Computed values

* Al5Sb3Se3 [Pmm2, #25], uniaxially strained by +0.8% along [010]: HSE volume 28.5 Å³/atom
* SnTi2Se6 [P-31m, #162], at 0.5 GPa: HSE06+D3(BJ) D(E) averaged from about 0.2 eV below to about 0.2 eV above E_F 0.052 states/eV per atom
* Bi3Se4 [R-3m, #166], at 1 GPa: r2SCAN+D3(BJ) D(E) averaged from about 0.2 eV below to about 0.2 eV above E_F 0.387 states/eV per atom
* K2UO4 [I4/mmm], +2% biaxial strain in the (100) plane: GGA-PBEsol E_strained − E_unstrained 6.161 meV atom⁻¹, average of the two in-plane principal stresses (tension taken as positive) 2.641 GPa
* SnTiBa2O6 [Pmm2, #25]: HSE ΔH_f -2.74 eV atom⁻¹
* PtMoHf2 [P4/mmm, #123]: GGA-PBEsol lowest optical phonon frequency at Γ (imaginary shown as negative) 84.76 cm⁻¹
* Ga5Sb3As2 [C2]: r²SCAN density ρ 5.456 g cm⁻³, mean NN distance 2.522 Å, cell parameter a 13.28 Å, unit-cell edge length b 5.949 Å, lattice parameter c 9.394 Å, interaxial angle β in the conventional cell 134.9 °
* Al2PtRu2IrMn2 [P-4m2, #115]: SevenNet-0 (machine-learned potential) Hill-averaged shear modulus G_H 41.62 GPa, Hill-averaged Young's modulus 117.6 GPa, elastic tensor component C11 292.7 GPa, elastic tensor component C12 174.0 GPa, elastic tensor component C13 208.6 GPa, elastic tensor component C33 263.0 GPa
* BiAu2In [P-1, #2]: GGA-PBEsol volume 23.4 Å³/atom
* SnCd4Te5 [I4/mmm, #139]: AM05 calculated energy gap 0.00 eV
* VSn4S10 [P-3m1]: LDA D(E) averaged from about 0.4 eV below to about 0.4 eV above E_F 0.218 states/eV per atom, spin polarization ratio near the Fermi energy 71.14 %, largest on-site spin moment 1.121 μB
* Pd3LuB [Pm-3m, #221]: LDA+U D(E) averaged from about 0.2 eV below to about 0.2 eV above E_F 0.575 states/eV per atom
* CaTeO4 [I41/a]: r²SCAN bulk modulus 87 GPa
* B2AsP [P-4m2, #115]: LDA calculated energy gap 0.73 eV
* Al3ScN4 [R3m, #160]: HSE06+BSE electron–hole binding energy of the lowest direct excitonic state 0.640 eV, lowest optically allowed excitonic transition energy 3.820 eV, real part of the complex refractive index at 589 nm with excitonic effects 2.365
* AlGaRh2Hf2 [P-6m2, #187]: optPBE-vdW ΔH_f -0.74 eV atom⁻¹